Calculations on an ordered monolayer of the silanetriol C10H7F17O3Si (O-H* + R-Si(OH)3 → O-Si(OH)2R* + H2O, R = 1H,1H,2H,2H-perfluorodecyl) on OH-terminated 4H-SiC(0001), one OH per outermost Si atom (surface density 3.05 molecules per nm², 1 in each cell) with rev-vdW-DF2 (remark: this kind of calculation missed its lab check; on the hexagonally stacked one of this polytype's two terraces; such changes were mostly too negative; the silanes aren't cross-linked; the uncoated slab has two close forms, which differ in work function; the reference surface relaxed to a lower form) yield a change in work function on coating (the step in the vacuum level, with no band bending) of 1.08 eV.
With r2SCAN on r2SCAN+rVV10 geometries, we obtain for 2H-WSe2 (P63/mmc) with F on 1% of the Se sites (3.2×10²⁰ cm⁻³) (bulk layered crystal, periodic array of neutral dopants, at the undoped r2SCAN+rVV10 lattice, site symmetry m, no spin-orbit coupling) (remark: not checked against measurements; another form is close in energy, and other methods may prefer it) a magnetic moment per dopant of 1 μB, a magnetic moment on F of 0.04 μB and a magnetic moment on F's neighbors of 0.73 μB.
Calculations on BAs (F-43m) with Si on 6.25% of the As sites (2.3×10²¹ cm⁻³) (periodic array of neutral dopants, at the undoped r2SCAN lattice, no spin-orbit coupling) with TASK on r2SCAN geometries (remark: not checked against measurements; the Fermi level is uncertain) yield a Fermi level below the valence band edge of 0.627 eV and a Fermi level below the conduction band edge of 2.114 eV.
With harmonic transition-state theory on rev-vdW-DF2, we obtain for the reaction HI* → H* + I* on Mo(110) precovered with 2.3 (Cp) per nm² (A = 1.75 nm²) (remark: this method missed its lab check on clean surfaces' barriers; any barrier to entering the layer is left out; the saddle is mainly another motion than the bond's breaking) a log10 of the reaction probability per collision from the gas (300 °C, if the layer doesn't block it) of 0.0.
With DD-r2SCAN, we obtain for C on O's site next to Si on Hf's site in monoclinic HfO2 [P21/c] (on the O site with 4 Hf neighbours at a mean 2.20 Å, net spin 1 μB at charge +1 and 0 μB at charge 0) (remark: it has rearranged away from the named sites; one charge is never the lowest (negative U); such values missed their lab check) an emission width at 0 K (electron capture at charge +1) of 0.53 eV.
Calculations on Ba-doped Pbcn HfO₂ (6.25 cat.% Ba) with compensating O vacancies on 3.12% of O sites (in-plane lattice fixed to the polar phase's (111) plane at +2% biaxial strain, most stable orientation of this phase, one Hf₃₀Ba₂O₆₂ special quasirandom structure) with r2SCAN (remark: not checked against measurements) yield a shortest edge of the pseudocubic cell of 5.069 Å, a middle edge of the pseudocubic cell of 5.247 Å and a longest edge of the pseudocubic cell of 5.481 Å.
With PBEsol on HSE06 geometries, we obtain for an O–Mg defect pair (O_N–Mg_Al) in AlN (aluminum nitride) (charge +1, spin 1/2, about Cs symmetry, nucleus: N with 4 Al at 1.89 to 1.90 Å, 2.92 Å from the atom with the most spin, mean of 2 alike) an isotropic ¹⁴N hyperfine coupling a of 1.30 MHz, an axial ¹⁴N hyperfine coupling b (A∥ = a + 2b) of 2.94 MHz, a quadrupole coupling eQVzz/h of ¹⁴N of 0.38 MHz and a net spin on the atom (in its Voronoi cell) of 0.056 electrons.
With HSE06, we obtain for a F–Ti defect pair (Fᵢ–Ti_Zr) in monoclinic zirconium dioxide [P2₁/c, monoclinic] (charge -2, spin 1/2, about C1 symmetry, nucleus: Zr with 7 O at 2.08 to 2.25 Å, 3.39 Å from the atom with the most spin) (remark: hardly checked against measurements for such a metal; the isotropic part lacks core polarization) an axial ⁹¹Zr hyperfine coupling b (A∥ = a + 2b) of 0.28 MHz.
With harmonic transition-state theory on rev-vdW-DF2, we obtain for the reaction Ru(CH2CHCHCH2)(PhEt)* + O* → Ru(CH2CHCHCH)(PhEt)* + OH* on Ru(10-15) precovered with 5.9 O per nm² (1.69 nm² cell, PhEt: ethylbenzene) (remark: this method missed its lab check on clean surfaces' barriers; the layer rearranges into a higher form than its reference, and a lower one may exist; the search may have missed a lower arrangement of the layer; may be too fast, as any rise to the separated fragments isn't counted) a log10 of the forward rate constant in s⁻¹ (200 °C, per site at unit coverages) of 1.2, a log10 of the forward rate constant in s⁻¹ (300 °C, per site at unit coverages) of 3.2 and a log10 of the forward rate constant in s⁻¹ (400 °C, per site at unit coverages) of 4.6.
Calculations on a Sn–Li defect pair (Sn_Ga–Li_Ga) in β-gallium(III) oxide (charge 0, spin 1/2, on the Ga site with 6 O at a mean 2.00 Å and the Ga site with 6 O at a mean 2.00 Å, about C1 symmetry, nucleus: Sn with 6 O at 1.96 to 2.14 Å, part of the defect, 4.79 Å from the atom with the most spin) with HSE06 (remark: the isotropic part lacks core polarization) yield a principal ¹¹⁹Sn hyperfine value (smallest in size) of 1.39 MHz, a principal ¹¹⁹Sn hyperfine value (middle in size) of 2.09 MHz and a principal ¹¹⁹Sn hyperfine value (largest in size) of 2.10 MHz.
Calculations on a Te–Si defect pair (Te_As–Si_Al) in AlAs (aluminum arsenide) (charge 0, atom: Al with 3 As at 2.44 to 2.45 Å and 1 Te at 2.64 Å, 2.6 Å from the defect) with r2SCAN ΔSCF (remark: such values missed their lab check, which had only other elements; one k-point can split like atoms by about 0.3 eV) yield a core-level Al 2p binding-energy shift (relative to the perfect crystal) of 0.13 eV, an initial-state part of the Al 2p shift (relative to the perfect crystal) of 0.15 eV and a final-state (screening) part of the Al 2p shift (relative to the perfect crystal) of -0.02 eV.
With r2SCAN, we obtain for vacancy-mediated migration of Ga in TaC (tantalum monocarbide) [Fm3̄m, cubic] (at a C lattice site with a paired C vacancy, rich limits bounded by the pure elements or by spontaneously forming vacancies, no competing compounds included) (remark: this method missed its lab check; diffusion in real samples may be far faster) an activation energy of diffusion with equilibrium vacancies (Ta-rich) of 3.31 eV and an activation energy of diffusion with equilibrium vacancies (C-rich) of 3.94 eV.
With binary-encounter-Bethe (BEB) theory on Hartree-Fock orbitals with an ωB97M-V threshold, we obtain for gaseous BBrI2 (name: bromodiiodoborane) (remark: this method missed its lab check) a peak total electron-impact ionization cross section of 15.6 Å².
With r2SCAN+rVV10, we obtain for the band of the rock of GeH2 bonded to two Ge (mixed with the rock of GeH2 bonded to Ge; one mode per cell) at the reacting site after the step Ge2H6(g) → Ge2H5* + H* (at neighbouring atoms of two dimers in one row (bare Si and bare Ge)) on clean Si(001)-2×1 (2.4 nm² cell) (remark: not checked against measurements; the product may have lower forms; less sure, as it couples to atoms that were held) an infrared intensity (per cell, field normal to the surface) of 0.1 km/mol.
Calculations on the reaction O-H* + O-PCl2* → (O)2PCl* + HCl (later ligand exchange; following O-H* + PCl3 → O-PCl2* + HCl; the grafted P is bonded to one O of the surface) on a-SiO₂ surface, OH coverage 4.1 nm⁻² (surface supercell of 1.45 nm²) with RPBE//r2SCAN+rVV10 (remark: not checked against measurements; one patch of a glass that a learned potential made) yield a reaction energy (to the separated products) of -0.12 eV, a reaction energy (to the separated products, at the best site found) of 0.09 eV, a reaction energy (to the adsorbed products, before desorption) of -0.18 eV and a desorption energy of the gaseous product of 0.06 eV.
With r2SCAN+rVV10, we obtain for the reaction Ta-O + CH3OH → Ta-OCH3 + H-O of one molecule with one Ta-O bond in Ta₂O₅ glass (for one 2.11 Å Ta–O linkage taken as typical, its attacked Ta starting with 6 bonds to O and its outgoing O with 3 to Ta at 104° and 127° to the linkage, once the molecule has reacted) (remark: a learned potential made the glass; other bonds change too; the attacked bond doesn't fully break) a Bader charge of the attacked Ta of 2.93 e, a Bader charge of the leaving O of -1.32 e, a Bader charge of the molecule's O of -1.21 e and a Bader charge of the transferred H of 0.65 e.
Calculations on an O atom (bonded to 1 In and 2 Ga; 3.42 Å from the defect) at interstitial H (charge +1; as a hydroxyl; nearest metals Ga at 2.4 Å, Ga at 2.5 Å, Ga at 2.7 Å, Ga at 2.7 Å and In at 3.5 Å) in amorphous In-Ga oxide (In:Ga = 1:5) with LAK on r2SCAN geometries (remark: such values missed their lab check; a learned potential made the glass; includes a lasting rearrangement of the glass) yield a quadrupole coupling C_Q of ¹⁷O of 4.62 MHz.
With PBEsol on rescaled r2SCAN geometries, we obtain for cleavage on the (110) plane of Ir [Fm-3m] (cut between atomic planes 1.36 Å apart) (remark: not checked against measurements; may be of another magnetic state) a relaxed work of separation (both faces together, in the 1×1 cell) of 6.74 J/m², a rigid work of separation (both faces together, unrelaxed) of 7.17 J/m² and a peak traction (in rigid separation, estimated at r2SCAN's peak opening) of 43.1 GPa.
Calculations on an N atom (in C6H18HfN3; bonded to 2 C and Hf, and to Ti of the surface; one of 2 alike) of reacted Hf(NMe2)4 (split into C6H18HfN3 (on O and Ti) and C2H6N (on Ti)) on TiO₂(110) (rutile, clean surface) (at a coverage of 0.87/nm²) with r2SCAN+rVV10 (remark: other products may be lower) yield a bond length N-C of 1.47 Å, a bond length N-Hf of 2.26 Å, a bond length N-Ti (to the surface) of 2.21 Å and a height above the adsorbate-free surface's top heavy atom of 1.0 Å.
With optB86b-vdW on r2SCAN geometries, we obtain for a substitutional Be impurity at the C site in W₂C (tungsten semicarbide) [P3̄1m, trigonal] (most favorable crystallographically distinct site, rich conditions limited only by the pure elements or spontaneous vacancies, no other intermetallics or compounds included) (remark: not checked against measurements) a solution energy (W-rich, Be from bulk Be) of 1.49 eV and a solution energy (C-rich, Be from bulk Be) of 1.65 eV.
Calculations on a substitutional Ti impurity at the Bi site in alpha-bismuth(III) selenide with DD-RSH-CAM (remark: this method missed its lab check on levels) yield a zero phonon line (electron capture at charge +1) of 0.48 eV, a relaxation energy (electron capture at charge +1) of 0.32 eV, a mean phonon energy (electron capture at charge +1) of 21 meV, a lower bound on the Huang Rhys factor (electron capture at charge +1) of 14.8 and a classical barrier to nonradiative capture (electron capture at charge +1) of 0.02 eV.
Calculations on a Sn atom (in a molecule with no bond to the surface; bonded to 4 N) of intact adsorbed Sn(NMe2)4 on β-Si₃N₄ (0001) with surface densities of 6.0 nm⁻² for NH₂ and 6.0 nm⁻² for NH (at a coverage of 0.67/nm²) with PBEsol ΔSCF on r2SCAN+rVV10 geometries (remark: its lab check passed, but had no case like this; its calibration, in a metal, may not carry over) yield a core-level Sn 3d5/2 binding energy (from the vacuum level of the adsorbate-free surface, calibrated to one measured line) of 490.91 eV.
With HSE06, we obtain for a Ge dangling bond (backed by three O) with added F near the interface of GeO2 on Ge(001) (3.6 Å into the amorphous GeO2 from interface 2) (remark: one site in one model; a nearby site is lower; a lower state of another sort isn't counted; the site was built around H, so may be tight; a lower structure may be missing; not checked against measurements) a binding energy (positive if bound) relative to a free F atom (charge 0 before and after) of 5.14 eV and a binding energy (positive if bound) relative to a free F atom (Fermi level at mid-gap of Ge) of 5.14 eV.
Calculations on an H interstitial near the HfO₂/GaN(0001) interface (HfO₂/GaN(0001̄) (N face) interface 2, 2.4 Å into the GaN, 1 N bonded at q = +1, 3 Ga bonded at q = -1) with TASK (remark: one site in one model; its depth differs with its charge; the same calculation in HSE06 missed its lab check) yield an effective correlation energy U (charge 0) of -4.24 eV.